Crystal, Case, Functional, Remark, "A_iso(C-13) at the site of maximum spin density, q = -1 [MHz]"
near-interface C_Si in SiO2/4H-SiC (polar faces), "1.3 Å deep in a-SiO2 on C-face 4H-SiC (000-1), interface 2, 4 O neighbours", HSE, one site in one model; involves a charge that breaks a bond of the interface's own; this method missed its lab check, 112.2